| crystal | space group | theory | result |
|---|---|---|---|
| Ca₂MnIr₄Ge₃ | P-4m2 | r²SCAN | 3d orbital population per Mn atom (occupied states) 5.6; DOS-weighted average of E − E_F over occupied Mn 3d states -2.99 eV; 5d orbital population per Ir atom (occupied states) 8.3; DOS-weighted average of E − E_F over occupied Ir 5d states -2.97 eV; 4s orbital population per Ge atom (occupied states) 1.5; DOS-weighted average of E − E_F over occupied Ge 4s states -9.63 eV |
| YRhIrSi₂ | I-4m2 | r²SCAN | 4d orbital population per Y atom (occupied states) 2.1; DOS-weighted average of E − E_F over occupied Y 4d states -3.08 eV; 4d orbital population per Rh atom (occupied states) 8.4; DOS-weighted average of E − E_F over occupied Rh 4d states -3.56 eV; 5d orbital population per Ir atom (occupied states) 8.1; DOS-weighted average of E − E_F over occupied Ir 5d states -3.79 eV |
| Y₂CuGe₄O₁₂ | P-1 | r2SCAN+U | 4d orbital population per Y atom (occupied states) 1.1; VBM-referenced center of mass of the occupied Y 4d partial DOS -2.77 eV; 3d orbital population per Cu atom (occupied states) 9.2; VBM-referenced center of mass of the occupied Cu 3d partial DOS -3.00 eV; 4s orbital population per Ge atom (occupied states) 0.5; VBM-referenced center of mass of the occupied Ge 4s partial DOS -7.38 eV |
| TaRu | Pmma | r²SCAN | 5d orbital population per Ta atom (occupied states) 3.8; DOS-weighted average of E − E_F over occupied Ta 5d states -3.28 eV; 4d orbital population per Ru atom (occupied states) 7.3; DOS-weighted average of E − E_F over occupied Ru 4d states -3.29 eV |